Computed values

We ran r2SCAN on ordered Ge₀.₂₅Si₀.₇₅ [P-4m2, no. 115] and found that its lowest ω_opt(Γ) (< 0 if imaginary) is 134.0 cm⁻¹.

We ran PBEsol on wurtzite CdO [P63mc] and found that its lattice parameter along the a axis is 3.638 Å, its lattice parameter c is 5.685 Å, its density is 6.544 g/cm³, its average nearest-neighbor distance ⟨dNN⟩ is 2.192 Å, its shortest bond length from Cd to its first coordination sphere is 2.192 Å and its distance from Cd to its farthest first-shell neighbor is 2.215 Å. As measured, CdO (cubic, Fm-3m) has a density of 8150 kg/m³ (298 K).

We ran PBEsol on a nanosheet of ordered MoS₁.₅Se₀.₅ (remark: doubtful) and found that its valence band maximum below the vacuum level is 5.30 eV.

When SnGe₂SiO₈ [Pmmm, no. 47] is calculated with PBEsol, the directionally averaged hole effective mass (harmonic mean) is 1.505 m₀.